Compound & Symmetry & Case & Method & Remark & Result \\
\hline
Zn6 cluster adsorbed on clean ZrN(100) & - & most stable structure located, not reacted with the substrate & r²SCAN+rVV10 & this method missed its lab check; a larger cell may hold a lower, longer shape; the program warned about an electronic state; the flat form isn't level & ΔE for detaching one adatom to infinite separation on the surface 0.42 eV \\
amorphous InZnO_x (In/Zn = 1/1) & - & Zn atom (bonded to 3 O and 1 H; to 4 O without the defect; 1.78 Å from the defect) at an O vacancy with one H 2.3 Å away (charge -1; as H on metal; the missing O was bonded to 1 In and 3 Zn; the metals nearest to the vacant site are In at 1.9 Å, Zn at 2.0 Å, Zn at 2.2 Å, Zn at 2.2 Å and In at 3.0 Å) & LAK on r²SCAN geometries & such values missed their lab check; a learned potential made the glass; it may ionize in a larger cell; metals trap two of the electrons, and in HSE06 such forms are almost never as stable as charge +1 & C_Q(⁶⁷Zn) 22.3 MHz \\
mono-Cl-terminated Si(100)-(2×1) (one Cl bonded to each dimer atom) & - & etch step (*Si)2(*SiCl)SiCl + Cl(g) → (*Si)(*SiCl)SiCl2 + *Si• (Cl• breaking the Si-Si back bond), surface area of 1.18 nm² per cell & r²SCAN+rVV10 & this method missed its lab check on barriers; no saddle was found; semilocal DFT tends to lower or remove radicals' barriers; the barrier from the intact adsorbed state is unknown & activation barrier from the start of the path 0.00 eV \\
molybdenum & Im$\bar{3}$m, cubic & ordered alloy with Y substituting for 1 of 16 Mo atoms, charge-neutral Mo$_{15}$Y cell with Pm-3m symmetry, uniaxial tensile loading along [100], all other stress components relaxed to zero & DFT (r2SCAN) & - & volume strain ε$_V$ in tension at ε = 15% 5.8 %; volume strain ε$_V$ in tension at ε = 17.5% 6.2 % \\
amorphous 1:3:2 indium-gallium-zinc oxide & - & Ga atom (bonded to 5 O; to 4 O without the defect; 3.44 Å from the defect) at an O vacancy holding one H (charge +1; as H on metal; the missing O was bonded to 3 Ga; nearest metals Ga at 1.8 Å, Ga at 1.8 Å, Ga at 3.3 Å, Ga at 3.4 Å and Ga at 3.4 Å) & HSE06 on r²SCAN geometries & such values missed their lab check; a learned potential made the glass & C_Q (e²qQ/h) of ⁷¹Ga -23.9 MHz \\
homogeneous gas reaction in which MoOCl$_4$ and In(CH$_3$)$_3$ swap ligands to yield MoO(CH$_3$)Cl$_3$ and In(CH$_3$)$_2$Cl & - & - & PW6B95-D3(BJ)//ωB97X-D3(BJ) & not checked against measurements; part of the path wasn't followed, so the barrier may be higher & H(TS) − ΣH(isolated reactants) at 298 K for the singlet path -22.1 kJ mol⁻¹ \\
hexagonal gallium(III) nitride & - & Be$_{\mathrm{Ga}}$-Be$_{\mathrm{i}}$ associate, minimum-energy configuration at every charge state & hybrid DFT (HSE06) & not checked against measurements & lowest eigenvalue of the elastic dipole tensor in charge state +1, with the Fermi level at the VBM (positive for lattice expansion) -6.0 eV; second-largest principal value of the elastic dipole tensor P$_{ij}$ at q = +1 with the Fermi level at the valence band edge (positive sign for expansion) -3.7 eV; maximum eigenvalue of the elastic dipole tensor P$_{ij}$ for q = +1 and E$_F$ = E$_{VBM}$ (positive = expansive) 3.1 eV \\
the gas-phase ligand exchange HfH3(CH3O) + SiH4 → HfH4 + SiH3OCH3 & - & - & r²SCAN-D4//ωB97X-D3(BJ) & not checked against measurements & 298 K reaction enthalpy 146.1 kJ mol⁻¹ \\
polar Pca2₁ phase of Hf$_{0.5}$Zr$_{0.5}$O$_2$ with 3.12 cat.% Zn and compensating vacancies on 1.56% of O sites & - & (111) film, biaxial strain ε = +2%, one Zr$_{16}$Hf$_{15}$ZnO$_{63}$ quasirandom cell, lowest-lying unconstrained +P to −P path found, 32 f.u. & DFT (r2SCAN) & not checked against measurements & switching barrier E$_b$ 22.0 meV per formula unit \\
3C-SiC & F-43m & Ni on Si's site, 3C polytype, charge 0, spin 1, about Cs symmetry, nucleus: Ni with 4 C at 1.95 to 1.96 Å, part of the defect and with the most spin & r²SCAN on HSE06 geometries & transition-metal guests' couplings missed their lab check; much of the isotropic part may be the PAW potential's error; the orbital term is left out, and may be large & A$_{iso}$(⁶¹Ni) 28.8 MHz \\
amorphous InGaO_x (In/Ga = 2/1) & - & O atom (bonded to 1 In and 2 Ga; 3.14 Å from the defect) at an O vacancy (charge 0; the missing O was bonded to 2 In and 2 Ga; nearest metals In at 1.7 Å, Ga at 1.7 Å, In at 2.1 Å, Ga at 2.9 Å and Ga at 3.6 Å) & DFT (r2SCAN) & such values missed their lab check; a learned potential made the glass; includes a lasting rearrangement of the glass; the sign means little, as η is near 1 & ¹⁷O quadrupole coupling C_Q (eQV_zz/h) 4.63 MHz; EFG tensor asymmetry 0.93 \\
dimerized Ge(100)-(2×1) slab with one Ge–SH and one Ge–H bond per dimer (all Ge–SH on the same side of the row) & - & band of the bend of SH bonded to Ge (the lower in wavenumber of 2 such; one mode per cell) at the reacting site before the step S-H* + SiMe3(NMe2) → S-SiMe3* + HNMe2, in-plane cell area of 1.3 nm² & DFT (PBEsol) & not checked against measurements & IR intensity per cell with the field normal to the surface 0.0 km/mol \\
alpha-quartz silicon dioxide & P3$_2$21, trigonal & P$_{\mathrm{Si}}$-S$_{\mathrm{O}}$ associate, minimum-energy configuration at every charge state & hybrid DFT (HSE06) & the pair may not be bound; the supercell may bias an open shell's anisotropy; not checked against measurements & hydrostatic strain-induced shift in formation energy for charge state q = +2 at ΔV/V = -1.5%, with E$_F$ at the valence band maximum -6 meV; formation enthalpy change of the defect in charge state +2 with -2% equibiaxial strain in the (001) plane, Fermi energy at the valence-band edge -29 meV; change in defect formation energy at -1% strain under uniaxial stress along [100] for charge state +2, most favorable orientation, Fermi level at the VBM -36 meV; change in defect formation energy at +1% strain under uniaxial stress along [100] for charge state +2, most favorable orientation, Fermi level at the VBM 9 meV \\
hydroxylated monoclinic HfO2(-111), with 2.3 terminal OH and 2.3 bridging OH per nm² & - & band of the skeletal bend at Hf bonded to six O (mixed with the In-O stretch of O bonded to two Hf and In; symmetric Hf-O stretch of O bonded to two Hf and In; one mode per cell) at the reacting site after the step O-H* + InMe3 → O-InMe2* + CH4, 1.3 nm² cell & r²SCAN+rVV10 & such values missed their lab check in r2SCAN+rVV10; noisy force constants; the product may have lower forms & harmonic vibrational frequency 618 cm^-1 \\
Si–Si bond cleavage in the silicon cluster model SiHF$_2$-SiH$_3$ by OH⁻ in the presence of N(CH$_3$)$_4$⁺ in aqueous solution & - & associative route in 1 M pre-associated etchant with 3 extra explicit solvent waters & ωB97M-V/SMD//B3LYP-D4 & this method missed its lab check & free energy of the adduct intermediate relative to the isolated reactants at 25 °C -65.3 kJ mol⁻¹; relative Gibbs free energy of transition state 2 at 25 °C (Si–Si bond cleavage and H transfer, separated reactants taken as zero) -14.0 kJ mol⁻¹; Gibbs free energy of the product complex relative to the separated reactants at 25 °C -181.3 kJ mol⁻¹ \\
oxidative addition reaction RuH$_2$(PF$_3$)$_3$ + HI → RuH$_3$I(PF$_3$)$_3$ in the gas phase & - & - & PW6B95-D3(BJ) on a saddle from the learned potential OrbMol-v2 & not checked against measurements; DFT didn't confirm this saddle & electronic energy of the transition state for step 2 of 2 on the singlet pathway relative to the separated reactants -71.3 kJ mol⁻¹ \\
Ge/Zn(0001) (single adatom) & - & - & r²SCAN+rVV10 & this method missed its lab check on barriers & hopping diffusion barrier E$_{hop}$ along the lowest-barrier direction 0.115 eV \\
La interstitial in a-TaB$_2$ & - & relaxed from the largest voids, site-averaged & DFT (r2SCAN) & not checked against measurements; a learned potential made the glass & heat of solution relative to bulk La 2.86 eV \\
amorphous InGaO_x (In/Ga = 1/2) & - & O atom (bonded to 1 In and 2 Ga; 3.51 Å from the defect) at interstitial H (charge -1; as a hydroxyl; nearest metals Ga at 2.4 Å, Ga at 2.5 Å, Ga at 2.7 Å, Ga at 2.8 Å and In at 3.2 Å) & DFT (r2SCAN) & such values missed their lab check; a learned potential made the glass; it may ionize in a larger cell; metals trap two of the electrons, and in HSE06 such forms are almost never as stable as charge +1 & ¹⁷O quadrupole coupling C_Q (eQV_zz/h) 5.75 MHz; EFG tensor asymmetry 0.23 \\
a-InGaZnO$_4$ with 6.9 surface OH sites per nm² & - & band of the twist of SiH2 bonded to two O (mixed with the torsion of OH bonded to Si; one mode per cell) at the reacting site after the step O-SiH2(NEt2)* + H2O → O-SiH2(OH)* + HNEt2 (earlier: SiH2(NEt2)2 binds at O-H and loses NEt2 as HNEt2), in-plane cell area of 1.2 nm² & DFT (PBEsol) & not checked against measurements; one small patch, and a learned potential made the glass; the product may have lower forms & IR intensity per cell with the field normal to the surface 11 km/mol \\
Al_Hf in a stack of (010)-oriented m-HfO$_2$ between (001)-oriented TiN electrodes with an O excess of 3.7 nm⁻² & - & distance to the outermost electrode plane 8.4 Å, interface 1, in HfO$_2$ (monoclinic), coordination 7 O, sheet density 9.4×10¹³ cm⁻² & hybrid DFT (HSE06) & one site in one model & defect charge state with E$_F$ aligned to the electrode Fermi level -1 e; defect-induced gain in Bader electrons of the electrode -0.46; minimum bond length at the Al atom (Al–O bond) 1.870 angstrom; QTAIM atomic charge of Al 2.59 e \\
amorphous In-Ga-Zn oxide (In:Ga:Zn = 1:4:1) & - & Ga atom (bonded to 4 O; 2.98 Å from the defect) at an O vacancy holding one H (charge -1; as H on metal; the missing O was bonded to 2 Ga and 1 Zn; nearest metals Ga at 1.3 Å, Ga at 1.7 Å, Zn at 2.1 Å, Ga at 3.0 Å and Ga at 3.5 Å) & LAK on r²SCAN geometries & such values missed their lab check; a learned potential made the glass; metals trap two of the electrons, and in HSE06 such forms are almost never as stable as charge +1 & C_Q (e²qQ/h) of ⁷¹Ga -17.1 MHz \\
w-aluminium nitride & - & Ti$_{\mathrm{Al}}$-Zr$_{\mathrm{Al}}$ associate, charge +1, spin 1/2, about Cs symmetry, nucleus: Al with 4 N at 1.87 to 1.90 Å, 2.96 Å from the atom with the most spin, mean of 2 alike & r²SCAN on HSE06 geometries & the isotropic part lacks core polarization & ²⁷Al isotropic hyperfine coupling constant 3.67 MHz; axial part b of the aluminum-27 hyperfine interaction (A∥ = A$_{iso}$ + 2b) 0.56 MHz \\
bare Co(0001) & - & B atom (in B2H5; bonded to 4 H and B) of the adsorbed product of the step B2H6 → H* + B2H5* (B2H6 dissociates at its B-H bond), coverage 1.19 per nm² & PBEsol ΔSCF on r²SCAN+rVV10 geometries & its lab check passed, but had no case like this; the product may have lower forms & B 1s binding energy (referenced to the Fermi level, calibrated to one measured line) 188.72 eV \\
polar orthorhombic (Pca21) ZrO2 with Sn on 6.25% of the cation sites & - & (001) film at 0% biaxial strain, one quasi-random Zr30Sn2O64 cell, lowest unconstrained path found for polarization reversal in 32 formula units & DFT (r2SCAN) & not checked against measurements & switching barrier E$_b$ 33.0 meV per formula unit \\
Ge on Ru's site in amorphous Ru72B28 & - & mean over sites & DFT (r2SCAN) & a learned potential made the glass & net Bader charge of Ge 0.35 e; V$_{Bader}$(Ge) 12.1 Å3; on-site magnetic moment of Ge 0 μB; d$_{min}$(Ge–X), X = any neighbouring atom 2.34 angstrom \\
Ir substituted for one Si atom 5.4 Å below the Si-terminated C49-TiSi$_2$(021) surface & - & a < c < b axis convention & RPBE on rescaled rev-vdW-DF2 geometries & the same calculation in rev-vdW-DF2 missed its lab check on pure metals; the real surface would probably be partly covered by its own adatoms & E$_f$(Ir_Si) with respect to solid Ir and Si 0.83 eV \\
the aqueous reaction CH3COOH + SiF3(N(SiH3)2) → SiF3(OC(O)(CH3)) + SiH3(NHSiH3) & - & undissociated molecules at 1 mol/L in pure water, no explicit solvent & ωB97M-V/SMD//B3LYP-D4 & checked against only a few measurements & ΔG at 25 °C 1.6 kJ mol⁻¹; electronic energy difference ΔE$_{el}$ (products minus reactants) 6.4 kJ mol⁻¹ \\
Br/Cu(111) at a coverage of 4.6 atoms/nm² & - & recoil ejection of CuBr from the surface, kick along the outward normal to the group CuBr as a whole with ligands that it shared with its neighbours, which has 9 Cu-Cu and 2 Br-Cu bonds to the surface and whose Cu lies 2.02 Å below the highest atom, 0.66 nm² cell at 0 K & PBEsol on r²SCAN geometries & the same calculation in r2SCAN missed its lab check on differences between elements' cohesive energies & unrelaxed binding energy of CuBr (cost of removal as a neutral unit, all atoms fixed) 5.06 eV \\
dangling bond on an N atom bonded to two Ga and one Al, near Si$_3$N$_4$/polar-Al$_{0.25}$Ga$_{0.75}$N interfaces & - & 0.9 Å into the Al0.25Ga0.75N from interface 2, the N face, (000-1), of Al0.25Ga0.75N against Si3N4, total charge 0, reaction: N-H + H′2 → N-H′ + HH′ & HSE06 + transition-state theory with a kT/h prefactor & one path at one site in one model; not checked against measurements & common logarithm of the forward rate coefficient in s⁻¹, with zero-point correction, at 125 °C -12.5; common logarithm of the forward rate coefficient in s⁻¹, with zero-point correction, at 400 °C -1.9; zero-point-corrected log10 of the reverse reaction rate in s⁻¹ at 125 °C -12.5; zero-point-corrected log10 of the reverse reaction rate in s⁻¹ at 400 °C -1.9 \\
tetragonal P4mm PbZr$_{0.5}$Ti$_{0.5}$O$_3$(001) ferroelectric capacitor with Rh(001) electrodes under short-circuit boundary conditions & - & 17 cation planes thick, ending in PbO, ordered alloy, fcc Rh strained to fit the film, single domain, planes counted from the interface that the polarization points away from & r²SCAN+rVV10 & not checked against measurements; the electrode is strained by up to 6.0%; an interface reacted & average cation Bader charge in cation layer 7 1.40 e; average cation Bader charge in cation layer 8 2.45 e; average cation Bader charge in cation layer 9 1.40 e; average cation Bader charge in cation layer 10 2.45 e; average cation Bader charge in cation layer 11 1.40 e; average cation Bader charge in cation layer 12 2.45 e \\
amorphous Zn$_2$SiO$_4$ network & - & reaction Si-O + NH3 → Si-NH2 + H-O of one molecule with one Si-O bond, single site picked for low TS energy, d(Si–O) = 1.6 Å, attacked Si coordination 4 O, leaving O coordination 1 Si + 1 Zn, ∠Si–O–Zn = 109° & rev-vdW-DF2 on r²SCAN+rVV10 geometries & the same calculation in r2SCAN+rVV10 missed its lab check on reaction energies; a learned potential made the glass; other bonds change too; the search is unsure in glasses with a metal; includes a lasting rearrangement of the glass & ΔE$_{rxn}$ (vs. free molecule + empty glass, negative = favourable) 0.02 eV \\